Simulation summary

Within PBEsol, Nd3SrN in Pm-3m is found to have an a-axis lattice constant of 5.079 angstrom, a theoretical density of 6.774 g/cm^3 and a ⟨d_NN⟩ of 2.750 angstrom.
Within MS1, CaPtRuSi2 in I-4m2 is found to have a near-Fermi-level density of states (DOS, window half-width ≈ 0.2 eV) of 0.292 states/eV per atom.
CuGe2InO6 in R3 was studied in SCAN+rVV10, where its near-Fermi-level density of states (DOS, window half-width ≈ 0.2 eV) equals 0.646 states/eV per atom.
BaLi4Sr in Immm was studied in PBEsol (remark: without LO-TO splitting), where its highest-frequency Γ mode without LO–TO splitting equals 285 cm^-1.
HgTe5Zn4 in P3m1 was studied in LDA (remark: doubtful: it includes the strain energy of another functional's geometry), where its E_form equals -0.31 eV per atom.
Within PBEsol, CInLaN2O2 in P3m1 is found to have a m_e* of 0.75 m₀.
Within r2SCAN, AlLi2 in Cmcm (on the lattice of Li2Ga) is found to have a lowest optical phonon frequency at Γ (imaginary shown as negative) of 121.8 cm^-1.
Within WC, Ge3Ti in I4/mmm is found to have a theoretical VBM–CBM gap of 0.00 eV.